Simulation summary

rev-vdW-DF2 run on SiH3SiH2 adsorbed on Si-terminated IrSi(011) (axes b < a < c) precovered with 2.5 CH2CHCH2 per nm², lateral cell area: 1.57 nm² finished: shortest bond from adsorbate Si to surface Ir = 2.35 Å, shortest bond from adsorbate H to surface Ir = 1.71 Å, longest Si-H bond length within the adsorbate = 1.77 Å, Si-Si bond length within the adsorbate = 2.35 Å